Simulation summary

| Compound | Case | measured | Method | Electron affinity [eV] |
|---|---|---|---|---|
| CdI2-type SnSe2 | sheet, 1 layer | SnSe2 (P-3m1): electron affinity = 5.18 eV (n-type) | r²SCAN+rVV10 | 5.24 |